Simulation summary

Calculations on KCu2NbS4 (Ama2) (carriers: both) with HSE06 with spin-orbit coupling where it matters, averaged at 300 K, over all directions yield a HSE06 mean hole effective mass m_h* of 1.35 m_e.